Computed values

film of AlN (10-10) (P63mc) on TeO2 (100) (P41212), coincidence cell 2; r²SCAN+rVV10; work of separation W_sep: 2.02 J/m2; minimum interfacial distance: 1.78 Å; dipole-induced potential shift at the interface: 0.379 eV
Fm-3m Pt(110) on Pm-3m Sc3InN(110), fit 3; r²SCAN+rVV10; work of separation W_sep: 4.82 J/m2; minimum interfacial distance: 2.48 Å; work function difference (Pt minus Sc3InN): 2.60 eV
film of WC (10-11) (P-6m2) on YSi2 (10-11) (P6/mmm); r²SCAN+rVV10; work of separation W_sep: 3.38 J/m2; minimum interfacial distance: 2.47 Å; work function difference (WC minus YSi2): 0.0647 eV
film of LaS (100) (Fm-3m) on TaC (100) (Fm-3m), coincidence cell 2; r²SCAN+rVV10; work of separation W_sep: 1.34 J/m2; minimum interfacial distance: 2.66 Å; work function difference (LaS minus TaC): -1.43 eV
film of ScS (100) (Fm-3m) on Na (110) (Im-3m), coincidence cell 2; r²SCAN+rVV10; work of separation W_sep: 0.522 J/m2; minimum interfacial distance: 2.83 Å; work function difference (ScS minus Na): -0.203 eV
Rh (111)–MoN (0001) (δ-MoN structure) interface; r²SCAN+rVV10; work of separation W_sep: 3.61 J/m2; Wad (capped at 2γ_metal): 3.61 J/m2; equilibrium wetting angle θeq: 69.3 °; equilibrium interface separation deq: 1.42 Å
film of CuGaSe2 (110) (I-42d) on AlGaAs2 (100) (P-4m2) [zincblende (110)]; r²SCAN+rVV10; work of separation W_sep: 1.54 J/m2; minimum interfacial distance: 2.35 Å; dipole-induced potential shift at the interface: 0.0494 eV
I4/mcm TiSb2(112) on P-3m1 SrZn2As2(0001); r²SCAN+rVV10 (remark: this method failed a lab check: work of separation); work of separation W_sep: 0.892 J/m2
I4/mcm CuAl2(211) on F-43m TiPtSn(110); r²SCAN+rVV10 (remark: this method failed a lab check: work of separation); work of separation W_sep: 2.57 J/m2
film of ZrNi3 (10-10) (P63/mmc) on Sr3SnO (110) (Pm-3m); r²SCAN+rVV10; work of separation W_sep: 1.41 J/m2; minimum interfacial distance: 2.84 Å; work function difference (ZrNi3 minus Sr3SnO): 2.05 eV
film of Pt (111) (Fm-3m) on PbTi3O7 (001) (P21/m); r²SCAN+rVV10 (remark: this method failed a lab check: work of separation); work of separation W_sep: 1.28 J/m2
film of Si (110) (Fd-3m) on Gd3NbO7 (100) (Cmcm), coincidence cell 2; r²SCAN+rVV10; work of separation W_sep: 1.73 J/m2; minimum interfacial distance: 1.64 Å; dipole-induced potential shift at the interface: 3.11 eV
2L-TaMnTe3; r²SCAN+rVV10 (remark: this method failed a lab check: work of separation); ideal work of separation: 0.326 J/m2
Pnna BiNbO4(010) on Fd-3m Si(110); r²SCAN+rVV10; work of separation W_sep: 1.49 J/m2; minimum interfacial distance: 1.62 Å; dipole-induced potential shift at the interface: -2.79 eV
film of AuBr (001) (P42/ncm) on CuCrO2 (1-102) (R-3m); r²SCAN+rVV10; work of separation W_sep: 0.358 J/m2; minimum interfacial distance: 3.08 Å; dipole-induced potential shift at the interface: -0.227 eV
F-43m GaSb(110) on Fm-3m GeTe(100), fit 2; r²SCAN+rVV10; work of separation W_sep: 0.571 J/m2; minimum interfacial distance: 2.72 Å; dipole-induced potential shift at the interface: 0.220 eV
film of Y2C (0001) (R-3m) on YH2 (111) (Fm-3m); r²SCAN+rVV10; work of separation W_sep: 1.67 J/m2; minimum interfacial distance: 2.30 Å; work function difference (Y2C minus YH2): 1.05 eV
film of WSe2 (0001) (P63/mmc) on GeSb2Te4 (0001) (R-3m); r²SCAN+rVV10; work of separation W_sep: 0.282 J/m2; minimum interfacial distance: 3.59 Å; dipole-induced potential shift at the interface: -0.0138 eV
film of Ir (111) (Fm-3m) on Mg3Sb2 (0001) (P-3m1); r²SCAN+rVV10 (remark: this method failed a lab check: work of separation); work of separation W_sep: 2.07 J/m2
film of ZrGeTe4 (010) (Cmc21) on CuInS2 (110) (I-42d); r²SCAN+rVV10; work of separation W_sep: 0.343 J/m2; minimum interfacial distance: 3.00 Å; dipole-induced potential shift at the interface: -0.563 eV
film of Y2MoO6 (010) (C2/c) on WS2 (0001) (P63/mmc); r²SCAN+rVV10; work of separation W_sep: 0.319 J/m2; minimum interfacial distance: 2.94 Å; dipole-induced potential shift at the interface: 0.148 eV
film of Ta (110) (Im-3m) on PtGe (011) (Pnma); r²SCAN+rVV10; work of separation W_sep: 3.52 J/m2; minimum interfacial distance: 2.55 Å; work function difference (Ta minus PtGe): 0.135 eV
film of SrCl2 (110) (Fm-3m) on ZrO2 (110) (Pca21); r²SCAN+rVV10; work of separation W_sep: 1.39 J/m2; minimum interfacial distance: 2.47 Å; dipole-induced potential shift at the interface: -0.194 eV
P21/c Co2Al9(001) on Pm-3m NdHg(100); r²SCAN+rVV10; work of separation W_sep: 2.51 J/m2; minimum interfacial distance: 2.47 Å; work function difference (Co2Al9 minus NdHg): 1.14 eV
film of LiF (100) (Fm-3m) on Ba2SnO4 (001) (I4/mmm), coincidence cell 2; r²SCAN+rVV10; work of separation W_sep: 0.499 J/m2; minimum interfacial distance: 1.91 Å; dipole-induced potential shift at the interface: 0.699 eV
film of BeO (10-10) (P63mc) on BaSiO3 (001) (P212121); r²SCAN+rVV10; work of separation W_sep: 1.53 J/m2; minimum interfacial distance: 1.64 Å; dipole-induced potential shift at the interface: 1.92 eV
Pnma LaScO3(100) on P-4m2 HgCdTe2(100) [zincblende (110)]; r²SCAN+rVV10; work of separation W_sep: 0.457 J/m2; minimum interfacial distance: 2.20 Å; dipole-induced potential shift at the interface: -0.551 eV
Fm-3m VN(100) on P63/mmc Tm(10-10); r²SCAN+rVV10; work of separation W_sep: 3.01 J/m2; minimum interfacial distance: 2.19 Å; work function difference (VN minus Tm): 0.174 eV
film of ZnPdF6 (01-12) (R-3) on ZnSnF6 (01-12) (R-3); r²SCAN+rVV10; work of separation W_sep: 1.08 J/m2; minimum interfacial distance: 1.98 Å; dipole-induced potential shift at the interface: -0.0834 eV
NiAl (110)–V2C (110) (ζ-Fe2N structure) interface; r²SCAN+rVV10; work of separation W_sep: 3.71 J/m2; Wad (capped at 2γ_metal): 3.71 J/m2; equilibrium interface separation deq: 1.66 Å
film of ZrO2 (100) (Pca21) on C (100) (Fd-3m); r²SCAN+rVV10; work of separation W_sep: 2.86 J/m2; minimum interfacial distance: 1.42 Å; dipole-induced potential shift at the interface: -1.51 eV
film of NaBr (100) (Fm-3m) on InAs (100) (F-43m), coincidence cell 2; r²SCAN+rVV10; work of separation W_sep: 0.469 J/m2; minimum interfacial distance: 2.97 Å; dipole-induced potential shift at the interface: -0.841 eV